Computed values

ordered Ba0.25Ca0.75MgBiH (No. 107) | PBEsol | bulk modulus K 38 GPa
Cs2BiF6 (Fm-3m) | SevenNet-0 (machine-learned potential) | bulk modulus K 9 GPa
V3In (Cmcm) | PBEsol | bulk modulus K 145 GPa
ordered PbS0.2Se0.8 (No. 12) | PET-MAD-S 1.6 (machine-learned potential) | bulk modulus K 49 GPa
RhIn2 (No. 69) | PET-OMat-S (machine-learned potential) | bulk modulus K 88 GPa
CuCl2 (P21/c) | r2SCAN+rVV10 | bulk modulus K 25 GPa
TeAsI (No. 156) | rev-vdW-DF2 | bulk modulus K 25 GPa
PtZr3S6Se2 (No. 166) | MACE-MPA-0+D3(BJ) (machine-learned potential) | bulk modulus K 42 GPa
K2TiPoO6 (No. 225) | PET-MAD-S 1.6 (machine-learned potential) | bulk modulus K 153 GPa
Hf3PbC2 (No. 194) | PET-MAD-S 1.6 (machine-learned potential) | bulk modulus K 150 GPa
MgNi2TaO6 (No. 146) | CHGNet 0.3.0 (machine-learned potential) | bulk modulus K 101 GPa
V2Se3SH2 (No. 160) | PET-OMAD-S+D3(BJ) (machine-learned potential) (remark: doubtful: it relaxed to a cell whose proportions differ from the given one's by over 8%) | bulk modulus K 76 GPa
Ba5As2OTe (P4/mmm), on the lattice of Ba5Sb2OTe | MACE-MPA-0 (machine-learned potential) | bulk modulus K 25 GPa
V2W4C3N3 (No. 156) | r²SCAN | bulk modulus K 368 GPa
chalcopyrite AgGaS2 (I-42d) | r²SCAN | bulk modulus K 70 GPa; vs experiment: bulk modulus 60 GPa (isothermal, static compression)
Pt4Cu3AgSb8 (No. 164) | MACE-MPA-0 (machine-learned potential) | bulk modulus K 85 GPa
Mg3PbH2 (No. 63) | HISS | bulk modulus K 50 GPa
Li2SiTe3 (Imm2) | r²SCAN (remark: doubtful: the cell is unstable against strain in DFT) | bulk modulus K 26 GPa
Pd3Co7 (No. 12) | PET-OMat-S (machine-learned potential) | bulk modulus K 167 GPa
Cu3In2 (No. 12) | PET-OMAD-S (machine-learned potential) | bulk modulus K 97 GPa
ScCsMo2O8 (No. 164) | MACE-MPA-0 (machine-learned potential) | bulk modulus K 23 GPa
LuPt5 (No. 191) | PET-OMat-S (machine-learned potential) | bulk modulus K 186 GPa
Fe4CoRh (No. 216) | HSE06 | bulk modulus K 156 GPa
HfMnPd6 (No. 123) | PBEsol | bulk modulus K 190 GPa
Rb2ReF6 (No. 164), same cell size and shape as K2ReF6 | SevenNet-0+D3(BJ) (machine-learned potential) | bulk modulus K 49 GPa
In3PAs2 (I-4m2) | PBEsol | bulk modulus K 59 GPa
Ti2FeCo9 (No. 123) | r²SCAN (remark: doubtful) | bulk modulus K 198 GPa
La2NiAlO6 (R-3) | MACE-MPA-0 (machine-learned potential) | bulk modulus K 146 GPa
RuPt4NiSi4 (Amm2), on the lattice of RuPt4NiGe4 | PET-OMat-S (machine-learned potential) | bulk modulus K 123 GPa
Cu2TlIn5P4S4 (No. 121) | MACE-MPA-0 (machine-learned potential) | bulk modulus K 62 GPa
V2Ta4C3N3 (No. 156) | r²SCAN | bulk modulus K 320 GPa
TiCoGe (No. 62) | SevenNet-l3i5 (machine-learned potential) | bulk modulus K 165 GPa